Computed values

VN2O7 (space group P2_1/c) by r2SCAN+U+rVV10 -> calculated band gap 1.19 eV
RbBeSb (space group P6_3/mmc) by r2SCAN meta-GGA -> calculated band gap 0.44 eV
BeSiO3 (space group R-3) by HSE06 hybrid DFT -> calculated band gap 8.19 eV
Sc6Ru8Ir8Si7 (space group Fm-3m) by r2SCAN meta-GGA -> calculated band gap 0.00 eV
K4HgP2 (space group R-3m) by HSE06 hybrid DFT -> calculated band gap 1.70 eV
SrMoSiO6 (space group P-1) by r2SCAN meta-GGA -> calculated band gap 3.37 eV
In5Ge3 (space group P-1) by r2SCAN meta-GGA -> calculated band gap 0.00 eV
Y2MoO5 (space group P4/m) by HSE06 hybrid DFT -> calculated band gap 1.38 eV
SrMnWO6 (space group P-1) by r2SCAN+U -> calculated band gap 1.11 eV
IrCdIn (space group C2/c) by r2SCAN+rVV10 -> calculated band gap 0.00 eV
CaBe(CO3)2 (space group C2/c) by r2SCAN meta-GGA -> calculated band gap 5.60 eV
SiO2 (space group Cmc21) by HSE06 hybrid DFT -> calculated band gap 7.66 eV; vs measured: SiO2 (phase not stated): band gap 9.0 eV (indirect)